hydroxylated m-HfO2(-111) with 2.3 terminal OH, 2.3 bridging OH and 2.3 H2O per nm², surface O atom (bonded to 2 H and Hf; donating an H bond to O; 0.2 Å below the adsorbate-free surface's top heavy atom) beside intact adsorbed HfCl4, adsorption density 0.76 nm⁻² / r2SCAN ΔSCF on r2SCAN+rVV10 geometries (remark: its lab check passed, but had no case like this; a bond of the surface opens) / O 1s binding energy (referenced to the vacuum level of the adsorbate-free surface, calibrated to one measured line) 538.77 eV / O 1s CLS relative to the substrate component 4.03 eV / initial-state O 1s chemical shift referenced to the substrate signal 2.13 eV / final-state contribution to the O 1s core-level shift relative to the substrate peak 1.90 eV
OH-terminated α-cristobalite SiO2(101) bearing 4.9 single Si–OH groups per square nanometer, N atom (in C8H24N4O3Ta; bonded to 2 C and Ta; accepting an H bond from O; N-C 1.46 Å, N-Ta 1.99 Å) of the adsorbed product of the step O-Ta(NMe2)4* + O3 → O-Ta(NMe2)3(NMeCH2-OOOH)* (earlier: Ta(NMe2)5 binds at O-H and loses NMe2 as HNMe2), adsorption density 0.61 nm⁻² / r2SCAN+rVV10 (remark: the product may have lower forms) / r(H···A) as hydrogen-bond acceptor from O–H 1.88 Å / vertical offset Δz from the highest non-H atom of the pre-adsorption surface 1.9 Å